Calculated properties

1. Ba$_3$SiI$_2$ [#71]: PET-MAD-S 1.6 (machine-learned potential) E$_f$ -1.42 eV/atom